DFT results

Crystal, Symmetry, Case, Theory, Frequency of the lowest Γ-point optical mode (negative values denote imaginary frequencies) [cm-1]
wurtzite ZnTe, P63mc, -, MACE-MPA-0+D3(BJ) (machine-learned potential), 36.69
ordered MgS₀.₅Te₀.₅, P3m1, under biaxial strain of -1.2% in the (112̄0) plane, PBE, 61.99